{"formula": "Si dangling bond bonded to two C atoms and one N atom near the interface between nitrided SiO2 and 4H-SiC(11-20)", "case": "0.6 Å into the 4H-SiC from interface 2, total charge 0, reaction: Si-H + H2O → Si-OH + H2", "xc": "r2SCAN+rVV10", "remark": "one path at one site in one model; an end point may not be fully relaxed; not checked against measurements", "ΔE_IS relative to a lone neutral passivated DB and H2O gas [eV]": 0.93, "saddle-point energy measured from the neutral passivated site and a gas-phase H2O molecule at infinite separation [eV]": 1.43, "final-state energy E_FS measured from the neutral passivated site and gas-phase H2O at infinite separation [eV]": -1.07}
{"formula": "amorphous SiBCN with 8% H (modelled as Si28B24N54C8H10)", "case": "reaction B-N + HF → B-F + H-N of one molecule with one B-N bond, at one 1.44 Å bond picked for a low transition state, with the attacked B bonded to 3 N, and the leaving N to 1 H, 1 B and 1 Si at angles of 116° and 118° to the bond, with the molecule beside it, before it reacts", "xc": "r2SCAN+rVV10", "remark": "the glass is a bond-switching model", "q_Bader(attacked B) [e]": 2.27, "Bader charge on the leaving N atom [e]": -1.93, "partial charge (Bader) on the molecule's F [e]": -0.80, "Bader charge q(H) of the transferred atom [e]": 0.72}
{"formula": "gas-phase dissociative ionization e⁻ + GaMe2(PH3) → GaMe(PH3) + CH3⁺ + 2 e⁻", "xc": "B2GP-PLYP-D3(BJ)//ωB97X-D3(BJ)", "remark": "not checked against measurements", "0 K thermochemical threshold energy [eV]": 11.32}
{"formula": "clean Si(001)-2×1", "case": "gain peak (mostly the antisymmetric Ge-H stretch of GeH3 bonded to Si) in the infrared difference spectrum (after less before, reacting groups only, field normal to the surface, 20 cm-1 line width) of the step GeH4(g) → GeH3* + H* (at the two atoms of one dimer (bare Si and bare Si)), 2.4 nm² cell", "xc": "r2SCAN+rVV10", "remark": "not checked against measurements; this method's intensities are noisy on Si and Ge, and weak ones by twofold or more; the product may have lower forms", "IR intensity gained per cell (single-line equivalent at equal height) [km/mol]": 20}
{"formula": "a free-standing (111) film of 5 cation layers cut from monoclinic (P21/c) HfO2", "case": "2×1 cell, bare", "xc": "r2SCAN+rVV10", "remark": "not checked against measurements", "average cation Bader charge in cation layer 1 from the surface (averaged over both surfaces) [e]": 2.62, "average cation Bader charge in cation layer 2 from the surface (averaged over both surfaces) [e]": 2.65, "average cation Bader charge in cation layer 3 from the surface (averaged over both surfaces) [e]": 2.65}
{"formula": "gaseous Rh(NMe2)2", "case": "name: bis(dimethylamido)rhodium", "xc": "ωB97X-D3(BJ)", "Rh–N interatomic distance (central atom to ligand) [Å]": 1.872, "N–Rh–N angle [°]": 152}
{"formula": "dissociative (e,2e) reaction of gas-phase TaCl3(NH2) leading to neutral TaCl2(NH2) and the Cl⁺ ion", "xc": "PBE0-D3(BJ)//ωB97X-D3(BJ)", "remark": "not checked against measurements; a ground state's spin is unsure", "0 K thermochemical threshold energy [eV]": 17.48}
{"formula": "wurtzite indium nitride", "sg": "P63mc", "case": "F substituting for N, Δμ_F = -3.76 eV, Δμ_N = -0.2 eV, relative to the elemental phases", "xc": "r2SCAN with HSE06 band edges", "remark": "an unsure finite-size correction; not checked against measurements", "formation energy in the +2 charge state with the Fermi level at the valence band maximum [eV]": -1.82, "formation energy with the Fermi level at midgap [eV]": -1.14}
{"formula": "two-atom system of uncharged Cl and Co in free space", "case": "lowest state found, referenced to the free atoms", "xc": "scalar-relativistic r2SCAN", "remark": "not checked against measurements; r2SCAN's free Co atom has a configuration that isn't the lowest in CCSD(T)", "energy relative to the separated atoms at R = 1.4 Å [eV]": 6.191, "energy relative to the separated atoms at R = 1.5 Å [eV]": 2.167, "energy relative to the separated atoms at R = 1.6 Å [eV]": -0.528, "energy relative to the separated atoms at R = 1.8 Å [eV]": -3.172}
{"formula": "wurtzite AlN co-doped with Mg on 4.17% of cation sites and O on 4.17% of anion sites", "case": "relaxed lattice parameters and positions (zero stress), one Al46Mg2N46O2 SQS, no configurational averaging", "xc": "DFT-HSE06", "remark": "the same calculation in r2SCAN+rVV10 missed its lab check", "kt2 (electromechanical coupling) [%]": 7.7}
{"formula": "clean Si0.75Ge0.25(001)-2×1, strained to the lattice of Si (−1.0%)", "case": "reaction PH3(g) → PH2* + H* (dissociative adsorption) at the two atoms of one dimer (bare Ge and bare Ge), 2.36 nm² cell", "xc": "HSE06-D3(BJ)//r2SCAN+rVV10", "remark": "r2SCAN+rVV10 missed its lab check on barriers; one random arrangement of the alloy", "transition-state energy relative to the separated reactants [eV]": -0.17, "E_a,rev [eV]": 1.50}
{"formula": "transition-state structure for H diffusing into the Rh(111) slab", "case": "14.2 hydrogen adatoms per square nanometer (8 per cell), all left on the surface but the most weakly bound, which is between its best surface site and its best buried site no deeper than 2.15 Å", "xc": "rev-vdW-DF2", "magnitude of the largest host-atom displacement from all H in the simulation cell [Å]": 0.12, "substrate deformation energy per supercell caused by all its H atoms [eV]": 0.27}
{"formula": "amorphous Ga-Zn oxide (Ga:Zn = 5:1)", "case": "Ga atom (neighbours O at 1.79, 1.84, 1.87 and 1.87 Å; nearest metal Zn at 3.02 Å; 4.48 Å from the defect) at an O vacancy (charge +1; the missing O was bonded to 3 Ga; nearest metals Ga at 1.6 Å, Ga at 2.3 Å, Ga at 2.5 Å, Ga at 2.9 Å and Ga at 3.3 Å)", "xc": "LAK on r2SCAN geometries", "remark": "not checked against measurements; a learned potential made the glass; it may ionize in a larger cell; the isotropic part lacks core polarization; this form is never the stable one in HSE06", "⁶⁹Ga isotropic hyperfine coupling constant [MHz]": 90.0, "smallest-magnitude ⁶⁹Ga A-tensor principal value [MHz]": 87.0, "intermediate-magnitude principal value of the ⁶⁹Ga hyperfine tensor [MHz]": 88.0, "principal ⁶⁹Ga HFCC (largest in magnitude) [MHz]": 96.0}
{"formula": "an O vacancy near the interface of nitrided SiO2 on Si(001)", "case": "5.0 Å into the amorphous SiO2 from interface 1, total charge 0, reaction: Si-Si + H2 → Si-H + H-Si", "xc": "DFT-HSE06", "remark": "one path at one site in one model; not checked against measurements", "energy of the initial state with respect to the neutral site plus free H2 [eV]": 0.01, "transition-state energy relative to the isolated neutral site and gas-phase H2 [eV]": 2.42, "final-state energy relative to the isolated neutral site and gas-phase H2 [eV]": 0.16}
{"formula": "amorphous In-Ga-Zn oxide (In:Ga:Zn = 2:1:2)", "case": "H atom (of a hydroxyl; nearest O at 0.974 and 2.18 Å; its O has Ga at 2.04 Å (which has 5 O), Ga at 2.07 Å (5 O), Zn at 2.13 Å (5 O)) at interstitial H (charge +1; as a hydroxyl; nearest metals Ga at 2.3 Å, Zn at 2.4 Å, Ga at 2.5 Å, Ga at 2.9 Å and In at 3.3 Å)", "xc": "HSE06 on r2SCAN geometries", "remark": "such values missed their lab check, which had only other elements; a learned potential made the glass; includes a lasting rearrangement of the glass", "C_Q (e²qQ/h) of ²H [MHz]": 0.274, "EFG tensor asymmetry": 0.04}
{"formula": "gaseous Ru(allyl)2⁺", "case": "doublet, cation of: bis(allyl)ruthenium", "xc": "ωB97X-D3(BJ)", "Ru Hirshfeld charge [e]": 0.56, "Hirshfeld charge on each allyl ligand [e]": 0.22, "Ru Hirshfeld spin population": 1.00, "Hirshfeld spin population on each allyl ligand": 0.00}
{"formula": "cyclo[CCHCHCHCH]_ads → cyclo[CCCHCHCH]_ads + H_ads at the molybdenum (110) surface", "xc": "optB88-vdW//rev-vdW-DF2", "remark": "the same calculation in rev-vdW-DF2 missed its lab check", "activation energy from the adsorbed reactant [eV]": 0.62}
{"formula": "Pt at the Cu(111)/bcc Ta(110) coincidence interface", "case": "substituting on the most compressed Cu site, one solute atom per 0.78 nm², matched at 14:10 surface cells, rotated by 10.2°, Ta strained by 3.1% and -2.7%", "xc": "DFT-r2SCAN", "remark": "not checked against measurements; an idealized interface, with no sites tried inside the Ta", "dopant or impurity segregation energy, bulk Cu substitutional site as zero (negative if trapped) [eV]": 0.11}
{"formula": "reaction PhEt* + O* → cyclo[C(CHCH3)CHCHCHCHCH]* + OH* on Ru(10-11)", "case": "PhEt: ethylbenzene", "xc": "RPBE//rev-vdW-DF2", "reaction barrier referenced to the separately adsorbed reactants [eV]": 1.43}
{"formula": "β-silicon nitride", "case": "interstitial Ti, lowest-energy state along the hop path", "xc": "DFT-PBEsol", "remark": "not checked against measurements", "relaxation volume of the defect with charge +2, electron chemical potential at the VBM [Å3]": 2.3, "Ω_rel for q = +2 with E_F at the conduction-band minimum [Å3]": 6.6}
{"formula": "InGaZnO4 (amorphous, low density, 4.75 g/cm³)", "case": "O atom (bonded to 1 In and 2 Ga; 3.05 Å from the defect) at interstitial H (charge -1; as H on metal; nearest metals Ga at 1.6 Å, In at 2.3 Å, Zn at 2.7 Å, Ga at 3.0 Å and Ga at 3.0 Å)", "xc": "LAK on r2SCAN geometries", "remark": "such values missed their lab check; a learned potential made the glass; usually not the lowest form at this charge; includes a lasting rearrangement of the glass", "¹⁷O quadrupolar coupling constant C_Q [MHz]": 4.89}
{"formula": "aqueous cleavage of the Al-O bond of Al(OH)2(H2O)-OSi(OH)3 (a cluster model of a silicate of Al) by HF2⁻ with NH4⁺", "case": "route starting with metal binding of the new group, in 1 M pre-associated etchant with 3 extra explicit solvent waters", "xc": "LC-ωPBE-D3(BJ)/SMD//B3LYP-D4", "remark": "this method missed its lab check; in ωB97M-V/SMD it lies below a neighboring minimum, so is no barrier from that side; includes the metal's uptake of water; the metal may hold too few waters; forms with a further bridge, which can be much lower, were left out", "G(TS4) − G(separated reactants) for Al-O cleavage at 25 °C [kJ/mol]": -38.4}
{"formula": "wurtzite AlN", "sg": "P63mc", "case": "Ga on Al's site next to interstitial H, charge -1, atom: Ga with 4 N at 1.94 to 1.96 Å, part of the defect", "xc": "PBEsol ΔSCF on r2SCAN geometries", "remark": "such values missed their lab check, which had only other elements", "Ga 2p XPS chemical shift vs. Ga on the Al site (q = 0) [eV]": -0.43}
{"formula": "dissociative electron capture by gaseous CHFBr2 to give CHBr2 + F⁻", "xc": "B2GP-PLYP-D3(BJ)//ωB97X-D3(BJ)", "remark": "not checked against measurements", "0 K thermochemical threshold energy [eV]": 1.15}
{"formula": "freestanding Hf0.5Zr0.5O2 membrane with (101) faces and 8 cation layers, derived from the polar oIII polymorph (Pca2_1)", "case": "polar axis c, Hf and Zr in alternate planes, at -3% biaxial strain, bare, faces named by its polarization as cut", "xc": "r2SCAN+rVV10", "remark": "not checked against measurements; the film left that phase as it relaxed, and what it became depends on the search", "mean bond length in cation plane 7 from the P+ surface [Å]": 2.095, "mean bond length in cation plane 8 from the P+ surface [Å]": 2.055}
{"formula": "solution-phase reaction H2O2 + GeCl(OH)3 → HCl + Ge(OH)3(OOH) (solvent: water)", "case": "undissociated species, c = 1 mol/L, pure H2O as implicit solvent only", "xc": "DLPNO-CCSD(T)/CBS//B3LYP-D4 plus ωB97M-V/SMD solvation", "remark": "checked against only a few measurements", "Δ_rG(25 °C) [kJ/mol]": 44.6}
{"formula": "amorphous Al2O3 surface bearing 7.2 OH groups per nm²", "case": "reaction OH* + triazole → C2H2N3* + H2O (triazole = 1,2,4-triazole), 1.11 nm² of surface per supercell", "xc": "r2SCAN+rVV10", "remark": "not checked against measurements; one patch of a glass that a learned potential made; other bonds change too; the slab has a lower form", "reaction energy to the adsorbed products, relative to the separated reactants [eV]": -0.66, "reaction energy to the fully separated products, referenced to the separated reactants [eV]": 0.06, "desorption energy of the gaseous by-product [eV]": 0.72}
{"formula": "densified amorphous SiO2", "case": "reaction Si-O + HF → Si-F + H-O of one molecule with one Si-O bond, at one 1.63 Å bond picked as typical, with the attacked Si bonded to 4 O, and the leaving O to 2 Si at an angle of 148° to the bond, at the transition state", "xc": "r2SCAN+rVV10", "remark": "the glass is a bond-switching model", "q_Bader(attacked Si) [e]": 3.26, "Bader charge on the leaving O atom [e]": -1.56, "partial charge (Bader) on the molecule's F [e]": -0.80, "Bader charge q(H) of the transferred atom [e]": 0.68}
{"formula": "gaseous RhBr(CO)2", "case": "name: bromodicarbonylrhodium", "xc": "PBE0-D3(BJ)//ωB97X-D3(BJ)", "remark": "not checked against measurements", "IE_v [eV]": 9.34, "adiabatic ionization potential [eV]": 9.11, "EA (vertical) [eV]": 1.82, "electron affinity (adiabatic) [eV]": 2.32, "VDE (anion) [eV]": 2.83}
{"formula": "gaseous SbHF2", "case": "name: difluorohydridoantimony", "xc": "ωB97X-D3(BJ)", "vibrational wavenumber in the harmonic approximation (mode 1 out of 6, lowest first) [cm-1]": 208, "vibrational wavenumber in the harmonic approximation (mode 2 out of 6, lowest first) [cm-1]": 628, "vibrational wavenumber in the harmonic approximation (mode 3 out of 6, lowest first) [cm-1]": 646, "vibrational wavenumber in the harmonic approximation (mode 4 out of 6, lowest first) [cm-1]": 669, "vibrational wavenumber in the harmonic approximation (mode 5 out of 6, lowest first) [cm-1]": 708, "vibrational wavenumber in the harmonic approximation (mode 6 out of 6, lowest first) [cm-1]": 1982}
{"formula": "the reaction Ti(N(CH3)2)2Cl* + AlH(CH3)2Cl* → Ti(N(CH3)2)2(CH3)Cl* + AlH(CH3)Cl* on Al-terminated Al3Ti(110)", "xc": "optB88-vdW//rev-vdW-DF2", "remark": "this method puts whole depositions too far uphill", "reaction energy relative to isolated adsorbed species, without coadsorbate interactions [eV]": 0.01}
{"formula": "substitutional N on the O site in amorphous In-Zn-O (In:Zn = 5:1)", "case": "at an O site with original In–O bond lengths of 2.04, 2.07 and 2.11 Å", "xc": "DFT-r2SCAN", "remark": "a learned potential made the glass; not checked against measurements, and a related check on crystals missed; one site in one model", "(+/-) charge transition level above the VBM [eV]": 1.00}